DFT results

Gd7ZrTa8O32 (C2) by r2SCAN -> formation enthalpy -3.46 eV/atom
triclinic Ca15ScSbO48Se15 (P1, no. 1) by r2SCANh -> computed band-gap energy 4.63 eV
cubic Sn7Ca9Se16 (Pm-3n, no. 223) by r2SCAN+rVV10 -> total magnetic moment per atom 0.00 μ_B/atom
tetragonal NbSiP (P4/nmm, no. 129) by r2SCAN -> formation enthalpy -0.72 eV/atom
rhombohedral SnSr4Se2S3 (R-3m, no. 166), H_i defect by the study of a defect (r2SCAN, against HSE06's band edges) -> defect formation enthalpy at mid-gap E_F under the growth conditions most favourable to the defect 1.75 eV
tetragonal dinickel boride(2 1 1) surface (I4/mcm, no. 140), slab: large by RPBE -> E_ad of H using RPBE -0.43 eV
MgRe2N4 (Pbcn) by HSE06 -> computed E_g (direct) 1.56 eV, computed E_gap with SO coupling 0.89 eV
trigonal GaTm2SiSe4 (P-3m1, no. 164), V_Se (q = 0) defect, Se-rich growth conditions by r2SCAN -> formation energy 3.52 eV
TlBi15O8F32 (P1), (100) surface by r2SCAN+rVV10 -> surface energy 0.50 J m-2
trigonal lanthanum oxyselenide (P-3m1, no. 164) by r2SCAN -> shear modulus 50 GPa, E 129 GPa
ZrAl3-type TlPd3 (I4/mmm, no. 139) by r2SCAN -> shear modulus 46 GPa, E 126 GPa
trigonal Ir2SrO6(0001) surface (P-31m, no. 162) by r2SCAN (remark: may be polar) -> surface energy 1.08 J m-2
monoclinic SnZn9S10 (C2, no. 5) by r2SCAN -> volume per atom 20.3 A^3/atom
Y7Ni22 (Fm-3m), (100) surface by r2SCAN -> surface energy 1.84 J m-2
monoclinic CuTl2AsO4 (P21, no. 4) by r2SCAN -> ion-clamped dielectric constant (r²SCAN) 4.77
tetragonal MnLa2BaO5 (I4/mcm, no. 140) by r2SCAN+U -> compression modulus 111 GPa
rhombohedral Bi2Sr3O6 (R-3, no. 148) by r2SCAN -> volume per atom 18.3 A^3/atom
CsTa12Ge3C6Cl6 (P-62m) by r2SCAN -> computed band-gap energy 0.00 eV
B2 rhodium aluminide by r2SCAN -> calculated density 8.17 g/cm3, cohesive energy E_c 5.68 eV/atom, D(E_F) 0.217 per eV per atom; vs lab value: density = 8.1 g/cm³ (X-ray)
monoclinic AlZn2AgSe3S (Cm, no. 8) by HSE06 -> computed band-gap energy 2.46 eV
triclinic Zr2In2AgRbF16 (P-1, no. 2) by HSE06 -> computed band-gap energy 4.96 eV
trigonal In3K2RbO6(10-14) surface (P-3m1, no. 164) by the study of adsorption in HSE06 (starting from r2SCAN's structures) -> CO adsorption energy (HSE06) -0.84 eV
cubic Bi2Co3S2(1 1 0) surface (I213, no. 199) by r2SCAN -> adsorption energy of the undissociated CO2 molecule with the r²SCAN meta-GGA -0.46 eV
hexagonal GaCu2 (P-62m, no. 189) by r2SCAN -> formation enthalpy -0.08 eV/atom
orthorhombic Ba3Tb2O8 (Cmce, no. 64) by r2SCAN -> formation enthalpy -2.77 eV/atom
Ir2Cu3 (P4/nmm) by r2SCAN -> calculated density 15.11 g/cm3, ΔE vs. competing phases 35 meV atom⁻¹, cohesive energy E_c 5.15 eV/atom, D(E_F) 0.60 per eV per atom
Ta3Co10Ni2Ge (Fmmm) by r2SCAN -> compression modulus 239 GPa
Sc4Se4S (I4/m) by r2SCAN -> compression modulus 73 GPa
orthorhombic ZnNiLa (Pnma, no. 62) by r2SCAN -> calculated density 7.48 g/cm3, ΔE vs. competing phases 5 meV atom⁻¹, cohesive energy E_c 3.71 eV/atom, D(E_F) 0.68 per eV per atom
K2CuH3 (P21/c) by r2SCAN -> total magnetic moment per atom 0.00 μ_B/atom
ZnCl2 (I-42d) by HSE06 -> computed band-gap energy 5.70 eV
trigonal CsHf12B16Bi7 (P3m1, no. 156) by r2SCAN+rVV10 (remark: the magnetic order is undecided) -> largest site-resolved magnetic moment 0.08 μ_B, saturation magnetization 0.02 T, abs(P(E_F)) 3 %